Calculated properties

crystal	system	theory	remark	stable charge state across the GaN band gap [e]
N dangling bond (backed by three Ga) with added H near the interface of SiO2 on GaN(1-100)	distance from interface 2 into the GaN: 0.9 Å	HSE	one site in one model; shallow levels aren't counted; a lower structure may be missing	0.00
O vacancy with added F near the interface of Al2O3 on GaN(0001)	Ga-face (0001) GaN/a-Al2O3 interface 1, 0.8 Å into the Al2O3	HSE	one site in one model; shallow levels aren't counted	1